Calculated properties

compound	case	theory	remark	harmonic wavenumber [cm^-1]
silicon (100)-(2×1) surface with one OH group and one hydrogen atom per dimer and the groups lined up on one side of the row	band of the torsion of CH3 bonded to C (mixed with the skeletal bend at Hf bonded to three N and O; skeletal bend at N bonded to two C and Hf; one mode per cell) at the reacting site after the step O-H* + Hf(NEtMe)4 → O-Hf(NEtMe)3* + HNEtMe, 1.2 nm² surface cell	rev-vdW-DF2	the product may have lower forms	305
amorphous SiO2 surface carrying 2.1 × 10¹⁴ OSi(CH3)3/cm² and 2.1 × 10¹⁴ OH/cm²	band of the antisymmetric Si-O stretch of O bonded to two Si (the 3rd highest in wavenumber of 3 such; one mode per cell), 1.5 nm² surface cell	DFT-PBEsol	such values missed their lab check in r2SCAN+rVV10; one small patch, and a learned potential made the glass	1002